{"formula": "TaMnIrAl", "sg": "F-43m", "xc": "DFT-PBEsol", "bulk modulus B0 [GPa]": 255}
{"formula": "SrCa2Se3", "sg": "P-3m1", "xc": "MACE-MPA-0+D3(BJ) (machine-learned potential)", "bulk modulus B0 [GPa]": 52}
{"formula": "Cd2SnGeP4", "sg": "I-4", "xc": "DFT-PBEsol", "bulk modulus B0 [GPa]": 69}
{"formula": "Ti2TaSn", "sg": "Cmcm", "xc": "MACE-MPA-0 (machine-learned potential)", "bulk modulus B0 [GPa]": 144}
{"formula": "Au3Sn4", "sg": "C2/m", "xc": "SevenNet-l3i5 (machine-learned potential)", "bulk modulus B0 [GPa]": 64}
{"formula": "La3Ge", "sg": "Pm-3m", "xc": "DFT-PBEsol", "bulk modulus B0 [GPa]": 51}
{"formula": "AgTlSe2O8", "sg": "C2/m", "xc": "PET-MAD-S 1.6 (machine-learned potential)", "bulk modulus B0 [GPa]": 32}
{"formula": "AlInSbBi", "sg": "Pmm2", "xc": "DFT-PBEsol", "bulk modulus B0 [GPa]": 43}
{"formula": "KCdSbBr5Cl", "sg": "P1", "xc": "PET-OMAD-S (machine-learned potential)", "bulk modulus B0 [GPa]": 12}
{"formula": "Ta2NbB4", "sg": "Immm", "xc": "SevenNet-l3i5 (machine-learned potential)", "bulk modulus B0 [GPa]": 279}
{"formula": "FeGaGe", "sg": "F-43m", "xc": "SevenNet-l3i5 (machine-learned potential)", "bulk modulus B0 [GPa]": 74}
{"formula": "Cs2AgBr", "sg": "R3m", "xc": "DFT-PBEsol", "bulk modulus B0 [GPa]": 9}
{"formula": "Mg2Cd2S3Se", "sg": "P3m1", "xc": "DFT-PBEsol", "bulk modulus B0 [GPa]": 56}
{"formula": "TiPdAu", "sg": "I4mm", "xc": "hybrid DFT (HSE06)", "bulk modulus B0 [GPa]": 180}
{"formula": "BaRuF6", "sg": "R-3m", "xc": "SevenNet-l3i5 (machine-learned potential)", "bulk modulus B0 [GPa]": 52}
{"formula": "LiAgAl2Te4", "sg": "I-4", "xc": "PET-MAD-S 1.6 (machine-learned potential)", "bulk modulus B0 [GPa]": 37}
{"formula": "Sr2IrGaN", "sg": "P4/mmm", "xc": "DFT-PBEsol", "bulk modulus B0 [GPa]": 75}
{"formula": "MgVI4", "sg": "R-3m", "xc": "rVV10", "bulk modulus B0 [GPa]": 22}
{"formula": "PtPbAsO6", "sg": "P312", "xc": "HSE03", "bulk modulus B0 [GPa]": 130}
{"formula": "YIn2GaN4", "sg": "Pm", "xc": "DFT-PBEsol", "bulk modulus B0 [GPa]": 137}
{"formula": "Sc3HfSb2C2", "sg": "P3m1", "xc": "DFT-PBEsol", "bulk modulus B0 [GPa]": 115}
{"formula": "LiSr2CuO4", "sg": "P4/mmm", "xc": "DFT-PBEsol", "bulk modulus B0 [GPa]": 102}
{"formula": "Mg3Hf5Zr", "sg": "Cm", "xc": "DFT (r2SCAN)", "bulk modulus B0 [GPa]": 80}
{"formula": "Pb4SSe3", "sg": "P4/mmm", "xc": "DFT (r2SCAN)", "bulk modulus B0 [GPa]": 53}